Q: What does r²SCAN+rVV10 give for one N2 molecule in non-crystalline CaMgSi2O6 (at rest in the deepest energy well of a single cell, centered 2.09 Å from the closest atom of the undisturbed matrix, with a closest contact of 2.60 Å between N and O) (remark: a learned potential made the glass; bonds of the glass change)?
A: The Bader charge q_mol of the molecule is -0.05 e, the intramolecular bond distance is 1.115 Å, the largest shift in position of a host atom is 0.82 Å and the host strain energy is 0.33 eV.

Q: What does r²SCAN+rVV10 give for one N2 molecule in non-crystalline WO3 (at rest in the deepest energy well of a single cell, centered 3.02 Å from the closest atom of the undisturbed matrix, with a closest contact of 2.62 Å between N and W) (remark: a learned potential made the glass; its cells are open ones, with large voids)?
A: The Bader charge q_mol of the molecule is 0.02 e, the intramolecular bond distance is 1.111 Å, the largest shift in position of a host atom is 0.18 Å and the host strain energy is 0.09 eV.

Task: estimate the r²SCAN+rVV10 result for one N2 molecule in hydrogenated silicon nitride glass (SiN:H, H atomic fraction 20%) represented by Si44N62H26 (at one cell's bottleneck, in a ring of 10 Si and 10 N atoms, centred 1.68 Å from the nearest atom of the undisturbed glass, closest contact N to H 2.06 Å, at the transition state) (remark: the glass is a bond-switching model; for the intact gas, which may also react with the glass).
Answer: Bader charge q_mol of the molecule -0.07 e, intramolecular bond distance 1.115 Å, largest shift in position of a host atom 0.59 Å and host strain energy 0.46 eV

Q: What does r²SCAN+rVV10 give for one N2 molecule in non-crystalline La2Si2O7 (at rest in the deepest energy well of a single cell, centered 2.74 Å from the closest atom of the undisturbed matrix, with a closest contact of 2.70 Å between N and O) (remark: a learned potential made the glass)?
A: The Bader charge q_mol of the molecule is -0.06 e, the intramolecular bond distance is 1.114 Å, the largest shift in position of a host atom is 0.37 Å and the host strain energy is 0.07 eV.

Task: estimate the r²SCAN+rVV10 result for one HF molecule in non-crystalline GeS2 (saddle point at a single cell's diffusion bottleneck, whose center is 2.37 Å from the closest atom of the guest-free glass, closest contact d(H–S) = 2.02 Å) (remark: a learned potential made the glass).
Answer: Bader charge q_mol of the molecule -0.09 e, intramolecular bond distance 0.956 Å, largest shift in position of a host atom 0.75 Å and host strain energy 0.21 eV

Q: What does r²SCAN+rVV10 give for one NH3 molecule in non-crystalline TiSi2O6 (at rest in the deepest energy well of a single cell, centered 2.28 Å from the closest atom of the undisturbed matrix, with a closest contact of 1.95 Å between N and Si) (remark: a learned potential made the glass)?
A: The Bader charge q_mol of the molecule is 0.05 e, the longest intramolecular bond length is 1.025 Å, the largest shift in position of a host atom is 0.31 Å and the host strain energy is 1.35 eV.

Q: What does r²SCAN+rVV10 give for one NO molecule in low-density SiO2 glass (at rest in the deepest energy well of a single cell, centered 3.28 Å from the closest atom of the undisturbed matrix, with a closest contact of 3.12 Å between N and O) (remark: the glass is a bond-switching model; the search can miss sites where the gas takes an electron or reacts)?
A: The Bader charge q_mol of the molecule is -0.01 e, the ratio of the molecule's spin magnetic moment to its gas-phase value is 0.99, the intramolecular bond distance is 1.164 Å, the largest shift in position of a host atom is 0.03 Å and the host strain energy is 0.00 eV.

Task: estimate the r²SCAN+rVV10 result for one H2 molecule in organosilicate glass (SiCOH) with CH2 as a quarter of its bridges (modelled as Si32C16O48H32) (at one cell's bottleneck, in a ring of 8 Si, 2 C and 6 O atoms, centred 2.17 Å from the nearest atom of the undisturbed glass, closest contact H to H 2.06 Å, at the transition state) (remark: the glass is a bond-switching model).
Answer: Bader charge q_mol of the molecule 0.00 e, intramolecular bond distance 0.738 Å, largest shift in position of a host atom 0.30 Å and host strain energy 0.08 eV

Q: What does r²SCAN+rVV10 give for one N2 molecule in non-crystalline MgSiO3 (saddle point at a single cell's diffusion bottleneck, whose center is 1.95 Å from the closest atom of the guest-free glass, closest contact d(N–O) = 2.28 Å) (remark: a learned potential made the glass; bonds of the glass change; a lower path may be missing)?
A: The Bader charge q_mol of the molecule is -0.14 e, the intramolecular bond distance is 1.115 Å, the largest shift in position of a host atom is 0.84 Å and the host strain energy is 1.30 eV.

Q: What does r²SCAN+rVV10 give for one N2 molecule in non-crystalline Zr2Al2O7 (at one cell's bottleneck, in a ring of 3 Al, 2 Zr and 5 O atoms, centred 1.27 Å from the nearest atom of the undisturbed glass, closest contact N to O 2.07 Å, at the transition state) (remark: a learned potential made the glass; bonds of the glass change; for the intact gas, which may also react with the glass; the gas is partly an ion, which semilocal DFT favours; one of the path's saddles is unconfirmed, so the barrier may be too low; a lower path may be missing)?
A: The Bader charge q_mol of the molecule is -0.32 e, the intramolecular bond distance is 1.131 Å, the largest shift in position of a host atom is 1.23 Å, the host strain energy is 3.05 eV and the residual strain energy after gas removal is 0.06 eV.

Q: What does r²SCAN+rVV10 give for one triplet O2 molecule in non-crystalline As2Se3 (saddle point at a single cell's diffusion bottleneck, whose center is 2.22 Å from the closest atom of the guest-free glass, closest contact d(O–As) = 2.83 Å) (remark: a learned potential made the glass; the search can miss sites where the gas takes an electron or reacts; what the saddle joins is unconfirmed; one of the path's saddles is unconfirmed, so the barrier may be too low; the top is approximate, as no saddle converged)?
A: The Bader charge q_mol of the molecule is -0.20 e, the ratio of the molecule's spin magnetic moment to its gas-phase value is 0.92, the intramolecular bond distance is 1.240 Å, the largest shift in position of a host atom is 1.17 Å and the host strain energy is 0.47 eV.